Computed values

amorphous InGaZnO4 of low density (5.53 g/cm³), In atom (bonded to 4 O at 2.04 to 2.13 Å), defect-free, quenched sample 3
functional: LAK on r²SCAN geometries
remark: such values missed their lab check, which had only other elements; a learned potential made the glass
¹¹⁵In NMR quadrupolar coupling parameter C_Q: -196 MHz

amorphous 2:3:1 indium-gallium-zinc oxide, In atom (with a share of the trapped electrons; neighbours O at 2.12, 2.15, 2.23 and 2.42 Å; nearest metal In at 2.95 Å; 1.82 Å from the defect) at an O vacancy holding one H (charge -1; as H on metal; the missing O was bonded to 2 In, 1 Ga and 1 Zn; nearest metals In at 1.5 Å, In at 1.8 Å, In at 2.6 Å, In at 2.8 Å and Ga at 3.4 Å)
functional: r²SCAN
remark: such values missed their lab check, which had only other elements; a learned potential made the glass; metals trap two of the electrons, and in HSE06 such forms are almost never as stable as charge +1
¹¹⁵In NMR quadrupolar coupling parameter C_Q: 237 MHz
asymmetry parameter η of the electric field gradient tensor: 0.60

amorphous 2:1:1 indium-gallium-zinc oxide, In atom (with a share of the trapped electrons; neighbours O at 2.13, 2.16, 2.17 and 2.39 Å; nearest metal Zn at 2.88 Å; 1.91 Å from the defect) at an O vacancy (charge 0; the missing O was bonded to 2 In and 2 Zn; nearest metals Zn at 1.6 Å, In at 1.9 Å, In at 2.2 Å, Zn at 2.4 Å and In at 3.5 Å)
functional: r²SCAN
remark: such values missed their lab check, which had only other elements; a learned potential made the glass
¹¹⁵In NMR quadrupolar coupling parameter C_Q: 279 MHz
asymmetry parameter η of the electric field gradient tensor: 0.32

amorphous In-Ga oxide (In:Ga = 3:1), In atom (bonded to 6 O at 2.11 to 2.43 Å), defect-free, quenched sample 3
functional: r²SCAN
remark: such values missed their lab check, which had only other elements; a learned potential made the glass
¹¹⁵In NMR quadrupolar coupling parameter C_Q: 223 MHz
asymmetry parameter η of the electric field gradient tensor: 0.51

amorphous indium zinc oxide with an atomic In:Zn ratio of 1:1, In atom (bonded to 6 O; 2.61 Å from the defect) at interstitial H (charge +1; as a hydroxyl; nearest metals Zn at 2.5 Å, In at 2.6 Å, In at 2.6 Å, Zn at 2.6 Å and Zn at 2.9 Å)
functional: r²SCAN
remark: such values missed their lab check, which had only other elements; a learned potential made the glass; includes a lasting rearrangement of the glass
¹¹⁵In NMR quadrupolar coupling parameter C_Q: -181 MHz
asymmetry parameter η of the electric field gradient tensor: 0.28

amorphous In-Ga-Zn oxide (In:Ga:Zn = 10:1:1), In atom (bonded to 6 O; to 5 O without the defect; 4.00 Å from the defect) at an O vacancy holding one H (charge -1; as H on metal; the missing O was bonded to 3 In; nearest metals In at 2.1 Å, In at 2.2 Å, In at 2.3 Å, In at 2.6 Å and In at 3.6 Å)
functional: r²SCAN
remark: such values missed their lab check, which had only other elements; a learned potential made the glass; it may ionize in a larger cell; metals trap two of the electrons, and in HSE06 such forms are almost never as stable as charge +1
¹¹⁵In NMR quadrupolar coupling parameter C_Q: 236 MHz
asymmetry parameter η of the electric field gradient tensor: 0.88

amorphous 3:1:2 indium-gallium-zinc oxide, In atom (bonded to 5 O; 3.56 Å from the defect) at interstitial H (charge -1; as H on metal; nearest metals Zn at 1.6 Å, Zn at 1.7 Å, Ga at 3.1 Å, In at 3.3 Å and In at 3.3 Å)
functional: LAK on r²SCAN geometries
remark: such values missed their lab check, which had only other elements; a learned potential made the glass; usually not the lowest form at this charge
¹¹⁵In NMR quadrupolar coupling parameter C_Q: -187 MHz

amorphous 2:1:2 indium-gallium-zinc oxide, In atom (bonded to 6 O; 3.27 Å from the defect) at interstitial H (charge -1; as H on metal; nearest metals In at 1.8 Å, In at 2.0 Å, In at 3.0 Å, Ga at 3.0 Å and Zn at 3.2 Å)
functional: r²SCAN
remark: such values missed their lab check, which had only other elements; a learned potential made the glass; usually not the lowest form at this charge
¹¹⁵In NMR quadrupolar coupling parameter C_Q: -155 MHz
asymmetry parameter η of the electric field gradient tensor: 0.85

amorphous form of In<sub>2</sub>O<sub>3</sub>, In atom (bonded to 6 O; 3.95 Å from the defect) at an O vacancy holding one H (charge -1; as H on metal; the missing O was bonded to 3 In; nearest metals In at 1.4 Å, In at 1.9 Å, In at 2.3 Å, In at 3.1 Å and In at 3.8 Å)
functional: LAK on r²SCAN geometries
remark: such values missed their lab check, which had only other elements; a learned potential made the glass; metals trap two of the electrons, and in HSE06 such forms are almost never as stable as charge +1
¹¹⁵In NMR quadrupolar coupling parameter C_Q: 22 MHz

amorphous indium zinc oxide with an atomic In:Zn ratio of 2:1, In atom (bonded to 6 O at 2.13 to 2.27 Å), non-defective cell, melt-quench realization 2
functional: r²SCAN with semicore states
remark: such values missed their lab check, which had only other elements; a learned potential made the glass
¹¹⁵In NMR quadrupolar coupling parameter C_Q: 161 MHz

amorphous In-Ga-Zn oxide (In:Ga:Zn = 1:3:2), In atom (bonded to 5 O; 2.95 Å from the defect) at an O vacancy holding two H (charge +2; as one H on metal and a hydroxyl; the missing O was bonded to 1 In, 1 Ga and 2 Zn; nearest metals Ga at 1.7 Å, Zn at 2.1 Å, Zn at 2.3 Å, In at 2.8 Å and Ga at 3.5 Å)
functional: HSE06 on r²SCAN geometries
remark: such values missed their lab check, which had only other elements; a learned potential made the glass
¹¹⁵In NMR quadrupolar coupling parameter C_Q: -311 MHz

amorphous 5:1:3 indium-gallium-zinc oxide, In atom (bonded to 5 O at 2.03 to 2.51 Å), non-defective cell, melt-quench realization 3
functional: HSE06 on r²SCAN geometries
remark: such values missed their lab check, which had only other elements; a learned potential made the glass
¹¹⁵In NMR quadrupolar coupling parameter C_Q: -355 MHz

amorphous In-Ga-Zn oxide (In:Ga:Zn = 1:1:4), In atom (bonded to 5 O at 2.07 to 2.22 Å), defect-free, quenched sample 2
functional: r²SCAN
remark: such values missed their lab check, which had only other elements; a learned potential made the glass
¹¹⁵In NMR quadrupolar coupling parameter C_Q: 196 MHz
asymmetry parameter η of the electric field gradient tensor: 0.09

amorphous In-Zn oxide (In:Zn = 1:2), In atom (bonded to 6 O; 2.62 Å from the defect) at interstitial H (charge -1; as H on metal; nearest metals Zn at 1.5 Å, In at 2.2 Å, Zn at 2.5 Å, In at 2.6 Å and Zn at 2.8 Å)
functional: HSE06 on r²SCAN geometries
remark: such values missed their lab check, which had only other elements; a learned potential made the glass; usually not the lowest form at this charge; includes a lasting rearrangement of the glass
¹¹⁵In NMR quadrupolar coupling parameter C_Q: -314 MHz

amorphous 4:2:3 indium-gallium-zinc oxide, In atom (bonded to 5 O; 3.95 Å from the defect) at interstitial H (charge -1; as H on metal; nearest metals In at 1.7 Å, In at 2.4 Å, In at 3.1 Å, Zn at 3.3 Å and Zn at 3.6 Å)
functional: r²SCAN
remark: such values missed their lab check, which had only other elements; a learned potential made the glass; usually not the lowest form at this charge
¹¹⁵In NMR quadrupolar coupling parameter C_Q: 178 MHz
asymmetry parameter η of the electric field gradient tensor: 0.81

amorphous 1:1:2 indium-gallium-zinc oxide, In atom (bonded to 6 O; 2.83 Å from the defect) at interstitial H (charge +1; as a hydroxyl; nearest metals Zn at 2.3 Å, Zn at 2.6 Å, Zn at 2.6 Å, In at 2.7 Å and In at 2.8 Å)
functional: r²SCAN
remark: such values missed their lab check, which had only other elements; a learned potential made the glass
¹¹⁵In NMR quadrupolar coupling parameter C_Q: 238 MHz
asymmetry parameter η of the electric field gradient tensor: 0.43